DFT results

- orthorhombic LaGa4Al (Cmcm, No. 63): r2SCAN near-Fermi-level density of states (DOS, window half-width ≈ 0.4 eV) 0.410 states/eV per atom
- Ta2NbWC3 (R3m), Cr substituting for Nb, 1 in 4: PBEsol near-Fermi-level density of states (DOS, window half-width ≈ 0.4 eV) 0.419 states/eV per atom, spin polarization P close to the Fermi level 3.87 %, net spin magnetization integrated over the cell 0.785 μB, maximum local spin moment 0.958 μB